First-principles data

W [Im-3m], randomly placed Pt atoms on W sites, 12.0 per 100 lattice sites, atoms at rest, averaged over directions by r²SCAN + Kubo-Greenwood on PBEsol geometries -> residual electrical resistivity 70.3 μΩ·cm, ratio of residual resistivity ρ$_{0}$ to defect content 5.9 μΩ cm per % of sites
cubic Al$_{3}$Sc (scandium trialuminide) [Pm-3m, no. 221], random substitution of aluminum by silicon, c = 5.8/100 per lattice site, or 8% relative to Al sites only, static ions, directional average by PBEsol + Kubo-Greenwood -> residual electrical resistivity 12.0 μΩ·cm, ratio of residual resistivity ρ$_{0}$ to defect content 2.1 μΩ cm per % of sites
TiSi2 [Fddd], randomly placed Ru atoms on Ti sites, 2.9 per 100 lattice sites, or 9% of the Ti sites, atoms at rest, averaged over directions by LDA + Kubo-Greenwood on PBEsol geometries -> residual electrical resistivity 93.5 μΩ·cm, ratio of residual resistivity ρ$_{0}$ to defect content 33 μΩ cm per % of sites